Crystal; Symmetry; Case; Functional; Remark; Result
Al2S3 (aluminium sulphide); R-3, no. 148; -; DFT (LDA); -; total-energy difference E − E_I41md -84.18 meV per atom
AgCd2GaSe4; I-42m, no. 121; -; DFT (PBEsol); -; incompressibility 56 GPa
AgCN (silver cyanide); P6mm, no. 183; -; SevenNet-l3i5+D3(BJ) (machine-learned potential); -; average volume per atom 17 Å3/atom
LiMgTlO3; Imm2, no. 44; -; PET-OMat-S (machine-learned potential); -; "softest optical mode frequency at q = 0 (negative if unstable) 100.8 cm^-1; average lattice thermal conductivity at 300 K 4.749 W/(m·K); average lattice thermal conductivity of the isotopically pure crystal at 300 K 4.760 W/(m·K)"
CaLa2VO6; R-3, no. 148; -; DFT (r2SCAN); -; "lattice parameter along the a axis 5.837 angstrom; unit-cell edge length c 13.50 angstrom; crystal density 5.814 g/cm^3; avg. NN distance rNN 2.059 angstrom"
K2NaAu3C6; C2/m, no. 12; -; WC; doubtful: it includes the strain energy of another functional's geometry; ΔHf 0.3 eV/atom
TaMo2; Cmcm, no. 63; cell parameters taken from WMo2; DFT (r2SCAN); -; "mean density of states in a window of roughly ±0.2 eV centred on EF 0.472 states/eV per atom; ħω_p (directional average) 7.529 eV; direction-averaged ρλ 7.588 10⁻¹⁶ Ω m²"
Ba2AuAs; R-3m, no. 166; -; hybrid DFT (HSE06); -; calculated E_gap 1.1 eV
Ca4PbTe5; I4/mmm, no. 139; P = 2 GPa; DFT (r2SCAN); -; volumetric change -4.393 %
In3AlSb2As2; R3m, no. 160; (0001) in-plane biaxial strain of +2.4%; DFT (r2SCAN); -; average volume per atom 31 Å3/atom
KNaSrSn; F-43m, no. 216; -; PET-OMat-S (machine-learned potential); -; softest optical mode frequency at q = 0 (negative if unstable) 80.24 cm^-1
La6MoO12; R-3, no. 148; -; r²SCAN+D3(BJ); doubtful: it includes the strain energy of another functional's geometry; ΔHf -3.5 eV/atom
Ge3Pb6C; R3m, no. 160; -; r²SCAN+SOC; -; average volume per atom 31 Å3/atom
Be2Zn3S5; R3m; -; DFT (PBEsol); -; θD from elastic constants 435.7 K
KMgBiCl6; P312, no. 149; -; PET-MAD-S 1.6 (machine-learned potential); -; softest optical mode frequency at q = 0 (negative if unstable) 35.57 cm^-1
Sr4N2ClI; R-3m, no. 166; -; DFT (r2SCAN); -; ΔHf -1.5 eV/atom